Computed values

r2SCAN+SOC run on AuPdLaCa (110) surface in F-43m, t_film = 12.7 Å finished: surface energy = 0.81 J m-2
r2SCAN+D3(BJ)-ATM+SOC run on Zn2CdMg2Te5 (100) surface in I-4m2, t_film = 4.4 Å (remark: doubtful: it includes the strain energy of another functional's geometry) finished: surface energy = 0.35 J m-2
PBEsol run on Ti4Ru5Ge in P4/mmm, (101) surface, 9.0 Å film finished: surface energy = 3.03 J m-2
HISS run on cesium tetrafluoroborate (001) surface in Pnma, t_film = 11.5 Å (remark: doubtful: it includes the strain energy of another functional's geometry) finished: surface energy = 0.10 J m-2
PET-OMat-S (machine-learned potential) run on CuAg2Co (11-20) surface in R3m, t_film = 6.8 Å finished: surface energy = 1.00 J m-2
PBEsol run on CdCaCs2I6 (10-10) surface in P-3m1, t_film = 21.4 Å finished: surface energy = 0.06 J m-2
r2SCAN run on TaGeSb (100) surface in P4/nmm, t_film = 11.1 Å finished: surface energy = 1.52 J m-2
PBEsol run on MoTa7 (11-20) surface in R-3m, t_film = 6.9 Å finished: surface energy = 2.70 J m-2
r2SCAN run on Cu4PdPt4 (100) surface in I4/mmm, t_film = 8.0 Å finished: surface energy = 2.18 J m-2
LDA run on Al2GaScO6 (10-10) surface in P-3m1, t_film = 10.9 Å (remark: doubtful: it includes the strain energy of another functional's geometry) finished: surface energy = 1.52 J m-2
ADP (force field) run on NbZr2 (100) surface in P4/nmm, t_film = 8.3 Å finished: surface energy = 1.33 J m-2
HSE06 run on Co5Fe (110) surface in P4/mmm, t_film = 10.4 Å (remark: doubtful: it includes the strain energy of another functional's geometry) finished: surface energy = 1.72 J m-2